## Hf4AgHgN2 [#164], superlattice, 2/2 stacking
HSE results
calculated band gap: 0.00 eV

## Ti2CoRhCu2 [#38], superlattice, 1/1 stacking
r²SCAN results
volume per atom: 13.1 A^3/atom

## PdCuTe2Se2 [#10], superlattice, 3/3 stacking
HSE results
formation energy per atom: -0.14 eV atom⁻¹

## Ta4ReWMnCr [#6], superlattice, 2/2 stacking
r²SCAN+rVV10 results
volume per atom: 15.4 A^3/atom

## LaPt4 [I4/mmm]
optPBE-vdW results
reflectivity R(λ = 589 nm): 55.30 %
refractive index n (λ = 589 nm): 3.477
extinction coefficient at 589 nm: 3.327
refractive index n (λ = 193 nm): 1.222
extinction coefficient at 193 nm: 1.902

## WC-type MoC
MS-PBEl results
remark: doubtful: it includes the strain energy of another functional's geometry
formation energy per atom: -0.10 eV atom⁻¹
observed: formation enthalpy -8.4 kJ/mol (simple hexagonal, 298 K)

## V4AlInC2 [#164], superlattice, 2/2 stacking
LDA results
electronic DOS in a window of about ±0.4 eV centered on the Fermi energy: 0.621 states/eV per atom

## SrRhNiBiSb [#28], superlattice, 2/2 stacking
r²SCAN results
mean Bi–neighbor distance (4 nearest neighbors): 2.715 Å